{"compound": "monoclinic AsSb₂Se₂", "space_group": "C2/m", "system": "Bi at the Sb position (3-fold site), 1 in 12", "method": "rVV10", "substitution energy E_sub [eV]": -0.09}
{"compound": "TiAl2", "space_group": "I41/amd", "system": "Ge substituting for Al (next to 6 Al and 6 Ti), 1 in 16", "method": "SevenNet-0 (machine-learned potential)", "substitution energy E_sub [eV]": -0.25}
{"compound": "trigonal Mg-Y-Rh compound MgY₂Rh₃", "space_group": "P-3m1", "system": "Ir at the Rh position (next to 4 Mg and 4 Y), 1 in 18", "method": "HSE06", "substitution energy E_sub [eV]": 0.50}
{"compound": "tetragonal BiGe₅La₈", "space_group": "I-4", "system": "Si at the Ge position (site 1 of 2), 1 in 10", "method": "PET-MAD-S 1.6 (machine-learned potential)", "substitution energy E_sub [eV]": 0.50}
{"compound": "tetragonal Zr-Au-In compound Zr₃Au₂In", "space_group": "P4/mmm", "system": "Ti at the Zr position (next to 4 Au, 4 In and 4 Zr), 1 in 12", "method": "r2SCAN+SOC", "remark": "doubtful: it includes the strain energy of another functional's geometry", "substitution energy E_sub [eV]": 0.43}
{"compound": "trigonal ordered MoS₀.₇₅Se₀.₂₅Te", "space_group": "P3m1", "system": "Sb at the Te position (site 1 of 4), 1 in 12", "method": "rev-vdW-DF2", "substitution energy E_sub [eV]": 0.83}
{"compound": "Ba2Au4Sn3Sb", "space_group": "C222", "system": "Cs substituting for Ba, 1 in 6", "method": "rev-vdW-DF2", "remark": "doubtful: it includes the strain energy of another functional's geometry", "substitution energy E_sub [eV]": 1.83}
{"compound": "tetragonal Ag-Zn-Ga compound AgZn₂Ga", "space_group": "P4/mmm", "system": "Cu at the Zn position, 1 in 16", "method": "BEEF-vdW", "remark": "doubtful: it includes the strain energy of another functional's geometry", "substitution energy E_sub [eV]": -0.15}
{"compound": "hexagonal Ca-Bi compound Ca₅Bi₃", "space_group": "P6₃/mcm", "system": "Cd at the Bi position, 1 in 12", "method": "HSE06", "substitution energy E_sub [eV]": 1.98}
{"compound": "CsK2ScP2O8", "space_group": "P-3m1", "system": "Na substituting for K, 1 in 4", "method": "PBEsol", "substitution energy E_sub [eV]": 0.46}
{"compound": "MgCd4Hg3S8", "space_group": "P3m1", "system": "Al substituting for Hg (site 3 of 3), 1 in 9", "method": "HSE06", "remark": "doubtful: it includes the strain energy of another functional's geometry", "substitution energy E_sub [eV]": -1.45}
{"compound": "triclinic AsIn₆Sb₅", "space_group": "P1", "system": "Cd at the In position (site 3 of 6), 1 in 18", "method": "HSE06", "remark": "doubtful: it includes the strain energy of another functional's geometry", "substitution energy E_sub [eV]": 0.76}
{"compound": "monoclinic wolframite NbO₄Sc", "system": "Bi at the Nb position, 1 in 4", "method": "mBEEF", "remark": "doubtful: it includes the strain energy of another functional's geometry", "substitution energy E_sub [eV]": 7.40}
{"compound": "tetragonal Rh-Co-Al compound RhCo₄Al₅", "space_group": "P4/mmm", "system": "Ir at the Rh position, 1 in 4", "method": "PBEsol", "substitution energy E_sub [eV]": 0.29}
{"compound": "CdHgZn2Te4", "space_group": "Cm", "system": "Al substituting for Hg, 1 in 4", "method": "PET-OMAD-S (machine-learned potential)", "substitution energy E_sub [eV]": -0.34}
{"compound": "CaGeO₃ perovskite", "space_group": "Pnma", "system": "Sr at the Ca position, 1 in 8", "method": "PBEsol", "substitution energy E_sub [eV]": 0.41}